At the transition-state theory on RPBE with r2SCAN+rVV10's prefactor level, a single In adatom at an A step (with a square microfacet) of Zn(0001) (remark: the same calculation in r2SCAN+rVV10 missed its lab check on barriers) shows a rate per path of descending the step by a hop (25 °C) of 6.6e+09 s⁻¹ and a rate per path of descending the step by a hop (100 °C) of 1.7e+10 s⁻¹.